{"formula": "KAuO2", "sg": "No. 63", "xc": "MACE-MPA-0 (machine-learned potential)", "enthalpy of formation [eV per atom]": -0.93}
{"formula": "AgInSnTe4", "sg": "No. 82", "xc": "r2SCAN+rVV10", "remark": "doubtful: it includes the strain energy of another functional's geometry", "enthalpy of formation [eV per atom]": -0.27}
{"formula": "SrTaCl7", "sg": "No. 11", "xc": "DFT-r2SCAN", "enthalpy of formation [eV per atom]": -1.83}
{"formula": "CdBr2", "case": "free-standing 2D crystal", "xc": "DFT-PBEsol", "enthalpy of formation [eV per atom]": -1.01}
{"formula": "Ta5CoSi2", "sg": "No. 115", "xc": "PET-OMat-S (machine-learned potential)", "enthalpy of formation [eV per atom]": -0.23}
{"formula": "CoPt7Si2", "sg": "No. 139", "xc": "SOGGA", "remark": "doubtful: it includes the strain energy of another functional's geometry", "enthalpy of formation [eV per atom]": -0.45}
{"formula": "Rb3K2LiSb2", "sg": "No. 166", "xc": "WC", "remark": "doubtful: it includes the strain energy of another functional's geometry", "enthalpy of formation [eV per atom]": -0.52}
{"formula": "MoSeTe", "sg": "No. 8", "xc": "rev-vdW-DF2", "enthalpy of formation [eV per atom]": -0.45}
{"formula": "Sn2As2Se5", "sg": "No. 164", "case": "ordered, space group P-3m1, 0% unlike pairs", "xc": "PET-MAD-S 1.6 (machine-learned potential)", "remark": "doubtful: it includes the strain energy of another functional's geometry", "enthalpy of formation [eV per atom]": -0.16}
{"formula": "Hf8Co4As3P", "sg": "No. 8", "xc": "DFT-PBEsol", "enthalpy of formation [eV per atom]": -0.84}
{"formula": "Cs2BiF6", "sg": "Fm-3m", "xc": "mBEEF", "enthalpy of formation [eV per atom]": -2.59}
{"formula": "Li3NbO4", "sg": "No. 121", "xc": "DFT-PBEsol", "enthalpy of formation [eV per atom]": -2.47}